Calculated properties

We ran GGA-PBE on YPdIn (P-62m, #189) and found that its density is 7.75 g/cm³, its energy above competing phases is -43 meV/atom, its cohesive energy is 4.23 eV/atom and its states at Fermi level is 0.84 per eV per atom.
When LuMnC (P42/mmc) is calculated with GGA-PBE, the density is 8.91 g/cm³, the energy above competing phases is 125 meV/atom, the cohesive energy is 5.52 eV/atom and the states at Fermi level is 0.52 per eV per atom.
When LuTaN3 (Pbam, #55) is calculated with HSE06, the calculated least direct gap is 2.39 eV.
We ran r²SCAN on CaLuAlO4 (P4/nmm) and found that its volume is 12 Å³/atom.
We ran GGA-PBE on Y2MgCo (Pmn21, #31) and found that its volume is 24 Å³/atom.
When akimotoite (MgSiO3) (R-3, #148) is calculated with HSE06, the net magnetic moment is 0.0 μB/atom.
We ran r²SCAN on Eu3(AsO4)2 (R-3m, #166) and found that its density is 6.77 g/cm³, its cohesive energy is 5.14 eV/atom and its states at Fermi level is 0.06 per eV per atom.
When TlBeCl3 (Pnma) is calculated with r²SCAN, the net magnetic moment is 0.0 μB/atom.